Simulation summary

compound, space group, case, functional, "Ead (intact H₂O, r2SCAN) [eV]"
HfCoGa, P6̄2m, (112̄1) surface plane, r²SCAN, -1.13